rev-vdW-DF2 run on N2O* → N2* + O* step on ruthenium(0001) carrying 1.9 preadsorbed 1,3-cyclohexadiene (chd) molecules per nm², 1.59 nm² cell, chd: 1,3-cyclohexadiene finished: breaking N-O bond distance at the TS = 1.69 Å, absolute value of the transition-state imaginary frequency, frozen slab = 442 1/cm, net Bader charge of the adsorbate at the transition state = -1.31 e, ZPVE correction to the forward barrier height = -0.03 eV